First-principles data

Compound & Space group & Functional & Result \\
\hline
hydrogen chloride & No. 188 & r²SCAN+D4 & calculated lowest direct bandgap 6.35 eV \\
ScCr3Se4S2 & No. 2 & HSE06 & calculated lowest direct bandgap 0.76 eV; crystallographic density Dx 4.69 g/cm3 \\